At the r2SCAN+rVV10 level, the etch step *TaOCl2 + *Cl → TaOCl3(g) (the Ta is an adatom, and takes Cl from the terrace) on Ta(110) bearing 4.9 terrace Cl per nm² (1.23 nm² surface cell) shows a Ta-Cl distance at the transition state (a bond that the reaction forms) of 3.09 Å, a Ta-Cl distance at the transition state (a bond that the reaction breaks, shortest of 3) of 2.51 Å, a Ta-Cl distance at the transition state (a bond that the reaction breaks, longest of 3) of 4.53 Å and a lower bound on the transition state's imaginary frequency of 73 cm-1.